Computed values

According to B3PW91, Cd₂HgZnSe₄ in Cm, no. 8 ((001) in-plane biaxial strain of -0.8%) has a theoretical smallest direct gap of 1.403 eV.